Calculated properties

| Crystal | Theory | Mean Bader charge (Gd) [e] |
|---|---|---|
| face-centered cubic Gd | r2SCAN | 0.00 |